Calculated properties

* zirconium chromium tungsten nitride (Zr2CrWN4) [C2/m], same cell size and shape as Zr2TiWN4: r2SCAN net spin moment 0.36 μB per atom
* intermetallic FeMnPtAu5 [Pmm2]: r2SCAN net spin moment 0.97 μB per atom